DFT results

ωB97M-V/SMD//B3LYP-D4 with no outer waters gives Mn(HSO₄)(H₂O)₅⁺ (aq) (octahedral, sextet, ligand bound by 1 sulfuryl O, protonated at sulfuryl O; ligand, in any protonation state: sulfate) a Mn IAO atomic charge of 1.47 e, an intrinsic atomic orbital charge on the hydrogen sulfate ligand of -0.92 e, a mean net charge per inner-sphere water molecule in the intrinsic atomic orbital basis of 0.09 e, an IAO charge on the most positive H of 0.441 e and an electron spin population at the manganese centre of 4.81.